DFT results

formula	space group	method	result
monoclinic BaAu2As2	P21/m	r2SCAN meta-GGA	shear modulus 23.3 GPa; Young's modulus 63.4 GPa; Poisson ratio 0.36; density 9.74 g/cm³; hydrostatic bulk modulus 75.3 GPa; universal anisotropy index 1.0
rhombohedral Sr2ZnSbO6	R-3	r2SCAN meta-GGA	mean Bader basin volume (Sr) 15.9 Å³; mean Bader basin volume (Zn) 8.0 Å³; mean Bader basin volume (Sb) 8.6 Å³; mean Bader basin volume (O) 13.1 Å³